DFT results

The (11-20) surface of NaLaO2 (space group R-3m) (7.2 Å film) was studied in HSE06@PBE, where its calculated smallest direct gap equals 3.857 eV. TiMo(010) surface (space group Cmmm) (11.7 Å film) was studied in PBE, where its work function equals 4.6 eV. Within EAM (force field), NiCu$_{2}$Al$_{4}$ (space group R3m) is found to have a bulk modulus of 78 GPa. Within SevenNet-0 (machine-learned potential), neutral Sn$_{\mathrm{S}}$ in MgSn$_{2}$SSe$_{2}$ (space group P$\bar{3}$m1) (24-atom cell, from the pure elements) is found to have a formation energy of 1.3 eV. Within SevenNet-0 (machine-learned potential), MnFeNi$_{2}$ (space group P4/mmm) is found to have a volume of 11 Å³/atom. Within r2SCAN, Al$_{3}$InP$_{2}$AsSb (space group Pm) (remark: doubtful) is found to have a mean electron effective mass of 0.32 m_e. AlInO$_{3}$(11$\bar{2}$0) surface (space group R3c) (5.2 Å film) was studied in HSE06@PBE, where its ionization energy equals 7.6 eV. The (001) surface of Na$_{3}$SbS$_{4}$ (sodium thioantimonate) (space group I$\bar{4}$3m) (17.8 Å film) was studied in SevenNet-l3i5+D3(BJ) (machine-learned potential), where its surface energy equals 0.4 J/m2. Within revPBE, a (001) slab of VO$_{2}$ (vanadium dioxide) (about 7 Å thick, with Nb for the outermost V) is found to have a density of states within about 0.2 eV of the Fermi level of 0.495 states/eV per atom, a spin polarisation near the Fermi level of 96.56 % and a largest spin moment on one atom of 1.187 μB. SnS$_{2}$ (tin(IV) sulfide) (space group I$\bar{4}$2d) was studied in PBEsol, where its calculated band gap equals 1.7 eV. In experiments on SnS2 (P-3m1), the band gap is 2.31 eV. Within PBEsol, a neutral W vacancy in TiW (space group Pm-3m) (32-atom cell) is found to have a density of states within about 0.4 eV of the Fermi level of 1.405 states/eV per atom. Within SCAN, Sn$_{\mathrm{Ga}}$ in GaAl$_{2}$N$_{3}$ (space group P6$_{3}$mc) (1 in 8) (remark: doubtful: it includes the strain energy of another functional's geometry) is found to have a substitution energy of 3.9 eV. CaCu$_{2}$Pt$_{3}$ (space group Cmmm) was studied in PET-OMAD-S (machine-learned potential), where its formation energy equals -0.4 eV/atom. Br substituting for O (2-fold site) in K3NaCr2O8 (space group P-3m1) (12.5% Br) was studied in PBE+U, where its net spin moment of the cell equals 1 μB and its largest spin moment on one atom equals 1.050 μB. Within PBE, CoNiCu(11$\bar{2}$0) surface (space group P3m1) (5.0 Å film) is found to have a surface energy of 2.0 J/m2. InGaSSe (space group R3m) was studied in PBE0@PBE, where its calculated band gap equals 1.7 eV.